Simulation summary

At the GGA-PBEsol level, fcc Au (-2.4% uniaxial strain along [110]) (remark: doubtful: the k-mesh, or the interpolation on it, may be too coarse) shows an energy difference ΔE with respect to the unstrained lattice of 2.267 meV atom⁻¹ and an axial stress under uniaxial loading (tensile positive) of -3.544 GPa. According to PET-OMAD-S (machine-learned potential), BAlN2 (Pca21) (+1.5% biaxial strain in the (001) plane) has an energy difference ΔE with respect to the unstrained lattice of 6.026 meV atom⁻¹ and a mean in-plane stress σ∥ (positive = tensile) of 8.010 GPa.